Simulation summary

[DFT-r2SCAN] Al5Pd4Co [P4/mmm]: calculated band gap = 0.00 eV